Simulation summary

a-Zr2Al2O7, reaction Zr-O + H2 → Zr-H + H-O of one molecule with one Zr-O bond, at one 2 Å bond picked for a low product, with the attacked Zr bonded to 6 O, and the leaving O to 3 Zr at angles of 103° and 126° to the bond, with the molecule beside it, before it reacts / r2SCAN+rVV10 (remark: a learned potential made the glass; other bonds change too) / Bader charge on the attacked Zr atom: 2.61 e / q_Bader(leaving O): -1.30 e / partial charge (Bader) on the attacking H of the molecule: -0.02 e / transferred-H Bader charge: 0.00 e